Computed values

Task: estimate the HSE06 on r²SCAN geometries result for an O atom (bonded to 3 In and 1 Zn; 3.24 Å from the defect) at an O vacancy with one H 3.9 Å away (charge +1; as H on metal; the missing O was bonded to 1 In and 3 Zn; the metals nearest to the vacant site are Zn at 2.0 Å, Zn at 2.1 Å, Zn at 2.4 Å, In at 2.5 Å and In at 3.0 Å) in amorphous In-Ga-Zn oxide (In:Ga:Zn = 3:1:1) (remark: such values missed their lab check; a learned potential made the glass).
Answer: ¹⁷O C_Q -2.23 MHz

Task: estimate the r2SCAN meta-GGA result for an O atom (neighbours Ga at 1.84 Å (which has 4 O), Ga at 1.85 Å (4 O), Ga at 1.92 Å (5 O); 3.8 Å from the defect) at interstitial H (charge -1; as H on metal; nearest metals Ga at 1.6 Å, Ga at 2.6 Å, Ga at 2.7 Å, Ga at 2.8 Å and Zn at 2.9 Å) in amorphous Ga-Zn oxide (Ga:Zn = 5:1) (remark: such values missed their lab check; a learned potential made the glass; usually not the lowest form at this charge).
Answer: ¹⁷O C_Q 6.25 MHz and electric field gradient asymmetry parameter 0.52

Q: What does HSE06 on r²SCAN geometries give for an O atom (bonded to 2 In, 1 Ga and 1 Zn at 1.82 to 2.52 Å) in amorphous oxide with a metal composition of In:Ga:Zn = 3:2:1 (melt-quench model no. 7, without defects) (remark: such values missed their lab check; a learned potential made the glass)?
A: The ¹⁷O C_Q is -3.10 MHz.

Task: estimate the r2SCAN meta-GGA result for an O atom (bonded to 4 In and 1 Zn; to 4 In without the defect; 3.98 Å from the defect) at interstitial H (charge -1; as a hydroxyl; nearest metals Zn at 2.5 Å, Zn at 2.7 Å, In at 2.7 Å, In at 3.0 Å and In at 3.0 Å) in amorphous In-Zn-O with In:Zn = 2:1 (remark: such values missed their lab check; a learned potential made the glass; the structure isn't a minimum in HSE06; it may ionize in a larger cell; metals trap two of the electrons, and in HSE06 such forms are almost never as stable as charge +1; includes a lasting rearrangement of the glass).
Answer: ¹⁷O C_Q 1.58 MHz and electric field gradient asymmetry parameter 0.51

Task: estimate the r2SCAN meta-GGA result for an O atom (bonded to 1 In and 2 Ga; 2.65 Å from the defect) at interstitial H (charge -1; as a hydroxyl; nearest metals In at 2.6 Å, Ga at 2.6 Å, In at 2.7 Å, Ga at 2.8 Å and In at 2.8 Å) in amorphous oxide with a metal composition of In:Ga:Zn = 2:3:1 (remark: such values missed their lab check; a learned potential made the glass; metals trap two of the electrons, and in HSE06 such forms are almost never as stable as charge +1; includes a lasting rearrangement of the glass).
Answer: ¹⁷O C_Q 5.47 MHz and electric field gradient asymmetry parameter 0.34

Q: What does HSE06 on r²SCAN geometries give for an O atom (bonded to 3 In and 1 Ga; 3.58 Å from the defect) at interstitial H (charge +1; as a hydroxyl; nearest metals In at 2.6 Å, Zn at 2.7 Å, In at 2.8 Å, In at 2.8 Å and Ga at 2.9 Å) in amorphous oxide with a metal composition of In:Ga:Zn = 5:1:6 (remark: such values missed their lab check; a learned potential made the glass)?
A: The ¹⁷O C_Q is 3.64 MHz.

Q: What does r2SCAN meta-GGA give for an O atom (neighbours Ga at 1.83 Å (which has 4 O), Ga at 1.90 Å (3 O), In at 2.11 Å (5 O); 2.42 Å from the defect) at an O vacancy holding one H (charge +1; as H on metal; the missing O was bonded to 1 In and 2 Ga; nearest metals Ga at 1.7 Å, In at 2.2 Å, Ga at 2.4 Å, In at 3.2 Å and Ga at 3.6 Å) in amorphous In-Ga-O with In:Ga = 1:2 (remark: such values missed their lab check; a learned potential made the glass)?
A: The ¹⁷O C_Q is 4.68 MHz and the electric field gradient asymmetry parameter is 0.21.

Task: estimate the LAK on r²SCAN geometries result for an O atom (bonded to 4 Zn; 3.38 Å from the defect) at an O vacancy (charge +2; the missing O was bonded to 4 Zn; nearest metals Zn at 2.4 Å, Zn at 2.5 Å, Zn at 2.7 Å, Zn at 2.8 Å and Zn at 3.2 Å) in amorphous Ga-Zn-O with Ga:Zn = 1:2 (remark: such values missed their lab check; a learned potential made the glass).
Answer: ¹⁷O C_Q -2.43 MHz

Q: What does r2SCAN meta-GGA give for an O atom (bonded to 2 In and 2 Zn at 1.97 to 2.35 Å) in amorphous In-Ga-Zn oxide (In:Ga:Zn = 1:3:6) (defect-free, quenched sample 5) (remark: such values missed their lab check; a learned potential made the glass)?
A: The ¹⁷O C_Q is 3.70 MHz and the electric field gradient asymmetry parameter is 0.27.

Task: estimate the HSE06 on r²SCAN geometries result for an O atom (bonded to 2 In and 1 Ga at 1.89 to 2.04 Å) in amorphous In-Ga oxide (In:Ga = 2:1) (defect-free, quenched sample 6) (remark: such values missed their lab check; a learned potential made the glass).
Answer: ¹⁷O C_Q 5.89 MHz

Task: estimate the HSE06 on r²SCAN geometries result for an O atom (bonded to 4 Ga at 1.94 to 2.01 Å) in amorphous oxide with a metal composition of In:Ga:Zn = 1:4:1 (melt-quench model no. 7, without defects) (remark: such values missed their lab check; a learned potential made the glass).
Answer: ¹⁷O C_Q -1.57 MHz

Task: estimate the r2SCAN meta-GGA result for an O atom (bonded to 1 In and 2 Ga; 2.88 Å from the defect) at interstitial H (charge -1; as a hydroxyl; nearest metals In at 2.5 Å, In at 2.5 Å, In at 2.6 Å, In at 2.8 Å and Ga at 3.0 Å) in amorphous In-Ga oxide (In:Ga = 1:1) (remark: such values missed their lab check; a learned potential made the glass; metals trap two of the electrons, and in HSE06 such forms are almost never as stable as charge +1; includes a lasting rearrangement of the glass).
Answer: ¹⁷O C_Q 4.67 MHz and electric field gradient asymmetry parameter 0.48